TaWGe$_{2}$Si$_{2}$(010) surface (space group Amm2, orthorhombic), thickness t = 4.6 Å; DFT-LDA; electronic density of states near the Fermi level (within about 0.2 eV) 0.852 states/eV per atom
L10 NiZn (space group P4/mmm), (110) surface, 9.6 Å film; vdW-DF2; electronic density of states near the Fermi level (within about 0.2 eV) 0.434 states/eV per atom
c-silicon(001) surface, 9.5 Å slab, dangling bonds saturated with H; DFT-LDA; IP 5.19 eV
HfPtSi$_{2}$ (hafnium platinum silicide) (space group Pmc2$_{1}$, orthorhombic); DFT-LDA (remark: doubtful: it includes the strain energy of another functional's geometry); ΔH$_{f}$ -0.63 eV/atom
LiGaCl4 (space group C2/m), sheet, 1 layer; PBE+D3(BJ); ΔH$_{f}$ -1.40 eV/atom
In$_{2}$GaB$_{3}$N$_{3}$P$_{3}$ (space group P31m, trigonal), neutral point defect P$_{i}$, supercell size: 36 atoms; r2SCAN meta-GGA (remark: doubtful); total spin moment per cell 0.904 Bohr magnetons
MnVSi$_{2}$ (manganese vanadium silicide) (space group P2$_{1}$, monoclinic); DFT (PBEsol); ΔH$_{f}$ -0.50 eV/atom
anatase-type zirconium oxide(110) surface (space group I4$_{1}$/amd, tetragonal), thickness t = 7.1 Å; revPBE (remark: doubtful: it includes the strain energy of another functional's geometry); E$_{surf}$ 1.51 J/m2 [expt.: ZrO2 (phase not stated): mean surface energy 0.6 J/m²]
ZrMo$_{2}$S$_{6}$ (zirconium molybdenum sulfide) (space group Cm, monoclinic); DFT-LDA; electronic density of states near the Fermi level (within about 0.2 eV) 0.609 states/eV per atom
Co-Ni compound CoNi (space group P-6m2, hexagonal), (11-20) face, thickness t = 6.1 Å; PET-OMat-S (machine-learned potential); E$_{surf}$ 2.51 J/m2
KF (space group Fm-3m), (001) surface, 15.9 Å film; DFT-LDA; electron affinity χ 0.93 eV
CuInSSe (space group R3m, rhombohedral), point defect Sn$_{In}$, 1 out of 7; DFT (PBE); substitution energy 0.97 eV
ordered Si$_{0.5}$Ge$_{0.5}$ (space group I-4m2, tetragonal); HSE06 hybrid DFT; computed min. direct gap 1.161 eV
cubic Laves phase Be$_{2}$Ta, point defect Cu$_{Ta}$, 1 out of 8; DFT (PBEsol); substitution energy 0.47 eV
Bi$_{3}$Sb (bismuth antimonide) (space group Cm, monoclinic), (010) face, thickness t = 4.5 Å; DFT (PBE); E$_{surf}$ 0.22 J/m2
hexagonal close-packed metallic lead(0001) surface, thickness t = 11.7 Å; DFT (PBE) (remark: doubtful: it includes the strain energy of another functional's geometry); E$_{surf}$ 0.25 J/m2 [expt.: Pb (Fm-3m): mean surface energy 0.56 J/m² (generally measured just below the melting point)]
ScInAlN3 (space group P3m1), neutral Sc vacancy, 24-atom cell; LDA (VWN) (remark: doubtful); total spin moment per cell 0.001 Bohr magnetons; largest atomic spin magnetic moment 0.000 Bohr magnetons
fcc scandium dihydride; DFT-LDA; electronic density of states near the Fermi level (within about 0.2 eV) 0.246 states/eV per atom; average band velocity magnitude at E$_{F}$ 5.420 10⁵ m/s
Li$_{4}$GeO$_{4}$ (lithium orthogermanate) (space group Cmcm, orthorhombic), neutral point defect V$_{Li}$ (site 1 of 2), supercell size: 36 atoms; DFT (PBEsol); total spin moment per cell 1 Bohr magnetons; largest atomic spin magnetic moment 0.128 Bohr magnetons
InPS$_{4}$ (space group I-4, tetragonal), point defect Si$_{P}$, 1 out of 5; DFT-LDA; cell parameter a 5.457 Å; lattice constant c 9.088 Å; avg. dopant–NN distance (4 neighbors) 2.113 Å; change in average atomic volume -0.154 %
PbFCl-type BaFCl(100) surface, thickness t = 4.4 Å; DFT (PBE); IP 7.38 eV
HfZr2TiS8, sheet; r2SCAN meta-GGA; ΔH$_{f}$ -1.71 eV/atom
Sn$_{2}$CGe (space group Pmn2$_{1}$, orthorhombic); DFT (PBEsol); electronic density of states near the Fermi level (within about 0.2 eV) 0.093 states/eV per atom
HfSnS$_{2}$Se$_{2}$ (space group P2/m, monoclinic), 2D sheet, layer number N = 1; DFT (PBE); work function φ 6.00 eV
delafossite LaCuO$_{2}$, -1.5% biaxial strain in the (0001) plane, indexed on the ordered cell; DFT (PBE); cell parameter a 3.808 Å; lattice constant c 17.23 Å [expt.: unstrained LaCuO2 (delafossite, R-3m): a = 3.833, c = 17.092 Å]
YbH2 (space group Pnma), (110) surface, 7.4 Å film; DFT (PBEsol) (remark: 4f levels left out); electron affinity χ 1.98 eV
TiTaGe$_{2}$Si$_{2}$(100) surface (space group C2, monoclinic), thickness t = 6.4 Å; DFT (PBEsol); average nearest-neighbour interatomic distance 2.567 Å; vertical distance between the film's topmost and bottommost nuclei 4.699 Å; shortest interatomic distance 2.500 Å
TaNiSi (tantalum nickel silicide) (space group F-43m, cubic), neutral point defect Si$_{Ni}$, supercell size: 24 atoms; DFT (PBEsol); electronic density of states near the Fermi level (within about 0.4 eV) 0.562 states/eV per atom
TaNbC (tantalum niobium carbide) (space group P3m1, trigonal); DFT (PBEsol); lowest q = 0 optical phonon frequency ν$_{opt}$ (minus sign if imaginary) 149.8 cm-1
CaGeSi(11-20) surface (space group R3m, rhombohedral), thickness t = 9.8 Å; r2SCAN meta-GGA; E$_{surf}$ 1.02 J/m2
tetradymite-type Bi$_{2}$Se$_{2}$Te, 2D sheet, layer count 2; PBE+D3(BJ); IP 5.50 eV
CuPt-ordered Ga$_{0.5}$Al$_{0.5}$As(11-20) surface, thickness t = 8.0 Å; MS2; IP 5.42 eV